Computed values

crystal & space group & system & method & remark & result \\
\hline
Co5Pt4Ni & P3m1, no. 156 & - & MACE-MPA-0 (machine-learned potential) & - & formation energy 0.02 eV/atom \\
Ti3Si4C7 & R3m & - & HSE06 & - & onset of strong absorption (10 per μm) 2.003 eV; reflectance at 589 nm 36.48 %; refractive index at 589 nm 3.900; extinction coefficient at 589 nm 0.743; refractive index at 193 nm 2.206; extinction coefficient at 193 nm 1.556 \\
Ni3SbI3 & Pm, no. 6 & - & r²SCAN & - & volume 25.5 Å³/atom \\
La2TaNbO8 & C2, no. 5 & -1.6% biaxial strain parallel to (100) & SevenNet-l3i5 (machine-learned potential) & - & volume 13.9 Å³/atom \\
Mo2ZnO4 & Fd-3m, no. 227 & - & PBEsol+DMFT & - & calculated band gap 0.00 eV \\
HgHF & P4/nmm, no. 129 & - & PBEsol & - & formation energy -0.39 eV/atom \\
C6H15Cl3CuN2O & Pna21 & at 1.5 GPa & CHGNet 0.3.0+D3(BJ) (machine-learned potential) & without LO-TO splitting & highest zone-center phonon 3254 cm-1 \\
Sr4ZnCdSn4O2S12 & P-4, no. 81 & - & PBEsol & - & static dielectric constant 9.9 \\